Calculated properties

Compound  Symmetry  Case  Functional  Remark  Result
NiCuSbS₃  P2₁2₁2₁  +1% (001) biaxial strain, out-of-plane dimension fixed  PBEsol  doubtful: the gap is so narrow that the bands may be inverted  orientationally averaged effective hole mass (harmonic average) 0.624 m_0
K₂H₂Te  C2/c  -  HSE06  doubtful  orientationally averaged effective hole mass (harmonic average) 4.720 m_0
AlInLi₂S₂TeSe  P1  -  r2SCAN  doubtful  orientationally averaged effective hole mass (harmonic average) 1.705 m_0
Ba₂Ca₂AsBiS  I4mm  same cell size and shape as Ba₂Ca₂SbBiS  SOGGA  -  orientationally averaged effective hole mass (harmonic average) 0.204 m_0
cadmium zinc sulfide CdZn₅S₆  R3  under uniaxial strain of +3% in the [112̄0] direction  r2SCAN  -  orientationally averaged effective hole mass (harmonic average) 0.489 m_0; E_strained − E_unstrained 4.759 meV atom⁻¹; uniaxial tensile stress (negative in compression) 2.591 GPa
Al₂Li₂GeO₆  C2/m  -  r2SCAN  -  orientationally averaged effective hole mass (harmonic average) 2.054 m_0
Ga2Al3BAs6  Cm  +2.4% biaxial strain in the (010) plane, other dimensions held  PBEsol  -  orientationally averaged effective hole mass (harmonic average) 0.122 m_0; E_strained − E_unstrained 14.01 meV atom⁻¹; ⟨σ∥⟩ (tension positive) 4.217 GPa
GaInTeS₅  P1  -  r2SCAN  doubtful  orientationally averaged effective hole mass (harmonic average) 0.877 m_0
hafnium zirconium oxide Hf₃ZrO₈  P4̄m2  -  r2SCAN  doubtful  orientationally averaged effective hole mass (harmonic average) 1.252 m_0
ZnAl4As4S  R3m  -  TASK  -  orientationally averaged effective hole mass (harmonic average) 0.395 m_0
cubic SnSrO₃  -  +1.5% biaxial strain parallel to (111)  PBEsol  -  orientationally averaged effective hole mass (harmonic average) 1.002 m_0; E_strained − E_unstrained 5.257 meV atom⁻¹; ⟨σ∥⟩ (tension positive) 4.280 GPa
MgZrCoIn  F-43m  -  optB86b-vdW  -  orientationally averaged effective hole mass (harmonic average) 1.114 m_0; modulus of rigidity (Hill average) 47.03 GPa; Young's modulus (Voigt–Reuss–Hill average) 123.4 GPa; elastic stiffness coefficient c11 146.5 GPa; elastic stiffness coefficient c12 90.77 GPa